Computed values

| Compound | Case | Method | Remark | Segregation energy relative to the equivalent site in bulk NiAl (negative if bound), most stable site [eV] |
|---|---|---|---|---|
| Cl substituting for Ni at the Σ5 (210)[001] symmetric tilt grain boundary in CsCl-type NiAl | 1.36 solute atoms per nm² | r²SCAN | not checked against measurements | -1.43 |